Calculated properties

1. ScLaBaO4 in P4/nmm, no. 129: r2SCAN magnetic moment per atom 0.0 μ_B/atom
2. Sn2ZnSm in P4/nmm, no. 129: r2SCAN (remark: 4f moments left out) magnetic moment per atom 0.0 μ_B/atom
3. NiMgP in I41md, no. 109: r2SCAN magnetic moment per atom 0.0 μ_B/atom
4. FeMnO3 in Pnma, no. 62: r²SCAN+rVV10 magnetic moment per atom 0.0 μ_B/atom
5. VScN2 in R-3m, no. 166: r2SCAN magnetic moment per atom 0.0 μ_B/atom
6. HgRbCsCl4 in Ama2, no. 40: r²SCAN+rVV10 magnetic moment per atom 0.0 μ_B/atom
7. Si3O4F4 in I-42d, no. 122: r2SCAN magnetic moment per atom 0.0 μ_B/atom
8. Nb2Be3S6 in Pm, no. 6: r2SCAN magnetic moment per atom 0.0 μ_B/atom
9. LuCuMgS3 in Cmcm: HSEsol magnetic moment per atom 0.0 μ_B/atom
10. Pt2Os2Ta3Sc in P4/mmm, no. 123: PBE magnetic moment per atom 0.0 μ_B/atom
11. K6AsI3 in R3, no. 146: PBE magnetic moment per atom 0.0 μ_B/atom
12. Pt3PdGd2Ge4 in P-4m2, no. 115: r2SCAN magnetic moment per atom 0.0 μ_B/atom
13. NiMg2Si in P63/mmc, no. 194: PBE magnetic moment per atom 0.0 μ_B/atom
14. ThTiO4 in I41/a: HSE06 magnetic moment per atom 0.0 μ_B/atom
15. Sc4Fe2Si3B in Cm: r2SCAN magnetic moment per atom 0.0 μ_B/atom
16. YPtAs in P63mc: r2SCAN magnetic moment per atom 0.0 μ_B/atom
17. BiSrK in Pnma, no. 62: r²SCAN+rVV10 magnetic moment per atom 0.0 μ_B/atom
18. Na2C3O7 in P-1, no. 2: r2SCAN magnetic moment per atom 0.0 μ_B/atom
19. Y3S2F2 in R-3m, no. 166: r²SCAN+rVV10 magnetic moment per atom 0.0 μ_B/atom
20. GdPb4Te5 in C2/m, no. 12: r²SCAN+rVV10 (remark: the magnetic order is undecided) magnetic moment per atom 0.7 μ_B/atom
21. Pt3Rb2Se4 in Fmmm, no. 69: r²SCAN+rVV10 magnetic moment per atom 0.0 μ_B/atom
22. CrLiO2 in P3m1, no. 156: r²SCAN+U magnetic moment per atom 0.0 μ_B/atom
23. TaTi3C4 in I4/mmm, no. 139: PBE magnetic moment per atom 0.0 μ_B/atom
24. MgNi4P2 in P42/mnm: r2SCAN magnetic moment per atom 0.0 μ_B/atom
25. Ru3GdB2 in P6/mmm, no. 191: r2SCAN magnetic moment per atom 1.1 μ_B/atom
26. La5As3Te in P63/mcm, no. 193: r2SCAN magnetic moment per atom 0.3 μ_B/atom
27. MgV2O6 in C2/c: r2SCAN magnetic moment per atom 0.0 μ_B/atom
28. V2Sr7H2O9 in Immm, no. 71: r2SCAN magnetic moment per atom 0.0 μ_B/atom
29. AuKCs2O2 in P42/mnm, no. 136: r²SCAN+rVV10 magnetic moment per atom 0.0 μ_B/atom
30. K5AuO2I2 in Pbam: r2SCAN magnetic moment per atom 0.0 μ_B/atom
31. SnCaN2 in Pna21, no. 33: r2SCAN magnetic moment per atom 0.0 μ_B/atom
32. AlZn3Pd4 in P4/mmm, no. 123: r2SCAN magnetic moment per atom 0.0 μ_B/atom